DFT results

| Compound | Symmetry | System | Method | Remark | Result | experiment |
|---|---|---|---|---|---|---|
| NiAgCu$_2$ | P2$_1$/m | - | MACE-MPA-0 (machine-learned potential) | without LO-TO splitting | maximum zone-center phonon frequency (no LO-TO splitting) 258 cm⁻¹ | - |
| FeB-type YNi | Pnma | $\mathrm{La_{Y}}$ defect, 1-in-16 replacement | DFT (PBEsol) | - | electronic density of states near the Fermi level (within about 0.4 eV) 0.742 states/eV per atom | - |
| Y$_2$CoGa$_8$ | Cmmm | $\mathrm{Cd_{Ga}}$ defect (site 3 of 3), 1-in-24 replacement | DFT-LDA | - | length of lattice vector a 5.852 Å; cell length b 5.863 Å; c 10.84 Å; average nearest-neighbor distance at the 12-coordinate dopant site 2.949 Å; relative change in mean atomic volume 0.758 % | - |
| InN | F-43m | (110) surface, 7.1 Å film | DFT (PBE) | - | surface energy 1.25 J/m² | - |
| Cd$_2$HgSTe$_2$ | Imm2 | - | Stillinger-Weber (force field) | - | volume 30.7 Å³ per atom | - |
| quartz (silicon(IV) oxide) | P3$_1$21 | (0001)-oriented surface, 9.1 Å thick film | HSE06@PBE | - | calculated band gap 5.62 eV | bulk SiO2 (quartz, P3121): band gap = 9.0 eV (approximate) |
| Ta$_2$VC$_3$ | C2/m | $\mathrm{Pb_{Ta}}$ defect, 1-in-10 replacement | DFT (PBEsol) | - | electronic density of states near the Fermi level (within about 0.4 eV) 0.381 states/eV per atom | - |
| VCr$_3$Te$_6$ | R-3 | - | PET-OMat-S (machine-learned potential) | - | c$_{44}$ 40.91 GPa; highest Gamma-point phonon wavenumber of the calculated cell 225.6 cm⁻¹; ν$_H$ 0.211; isotropic aggregate V$_P$ 3.680 km s⁻¹; polycrystalline shear wave velocity 2.227 km s⁻¹; Debye temperature from elastic constants 251.1 K | - |
| SnC (tin monocarbide) | Pnnm | $\mathrm{As_{Sn}}$ defect, dopant: As, 25% | DFT (PBEsol) | - | length of lattice vector a 5.732 Å; cell length b 6.051 Å; c 3.582 Å; average nearest-neighbor distance at the 3-coordinate dopant site 2.098 Å; relative change in mean atomic volume -4.199 % | - |
| Cd$_2$SeS | P-4m2 | - | PET-OMat-S+D3(BJ) (machine-learned potential) | - | volume 26.9 Å³ per atom | - |
| (001) CdIn$_2$ surface | C2/m | 22.8 Å thick film | DFT (PBEsol) | - | mean nearest-neighbour (NN) spacing 3.150 Å; slab thickness d between the centres of the outermost atoms 20.32 Å; minimum distance between any two atoms 3.141 Å | - |
| AlB$_2$N$_3$ | I-4m2 | - | DFT (PBEsol) | - | calculated band gap 3.02 eV | - |
| ZrSnS$_4$ | P-3m1 | vanadium-for-Zr substitution, 1-in-4 replacement | MACE-MPA-0+D3(BJ) (machine-learned potential) | - | energy of substitution 2.81 eV | - |
| CaBGeP | - | thin (100)-oriented layer, ~8 Å thick, indexed on the ordered crystal's axes, outermost Ge replaced by Pb | HSEsol | - | calculated band gap 0.00 eV | - |
| IrCuAl$_4$ | I422 | neutral $\mathrm{O_{i}}$ defect, 24-atom supercell | DFT (PBEsol) | - | electronic density of states near the Fermi level (within about 0.4 eV) 0.357 states/eV per atom | - |
| (10-10) Ba$_2$TiNbS$_6$ surface | P-3m1 | 11.5 Å thick film | DFT-LDA | - | electronic density of states near the Fermi level (within about 0.2 eV) 0.108 states/eV per atom | - |
| CoF$_3$ (cobaltic fluoride) | R-3c | (10-10)-oriented surface, 7.4 Å thick film | DFT (PBE) | not the ground state | mean nearest-neighbour (NN) spacing 1.828 Å; slab thickness d between the centres of the outermost atoms 8.304 Å; minimum distance between any two atoms 1.733 Å | - |
| HfTa2Mo3C6 | Pm | - | DFT (PBEsol) | - | volume 10.8 Å³ per atom | - |
| FeAs4 | C2/c | (001) surface, 8.9 Å film | DFT (PBE) | doubtful | WF 4.82 eV | - |
| (110) chalcopyrite lithium indium ditelluride surface | - | 13.8 Å thick film | DFT (PBEsol) | - | E$_{vac}$ − E$_{CBM}$ 4.06 eV | - |
| Hf2TiS6 | C2/m | - | rSCAN | - | conduction-band effective mass 0.74 mₑ | - |
| Bi$_7$Sb | Pm | mid pair | r2SCAN meta-GGA | - | closest separation of the Sb atom pair 4.512 Å | - |
| (11-20) CoPtNi surface | P3m1 | 3.9 Å thick film | DFT (PBEsol) | - | magnetic moment 1.05 μB per atom | - |
| (100) HfTiGeSi$_3$ surface | C2 | 6.5 Å thick film | r2SCAN+D3(BJ)-ATM | - | electronic density of states near the Fermi level (within about 0.2 eV) 0.495 states/eV per atom | - |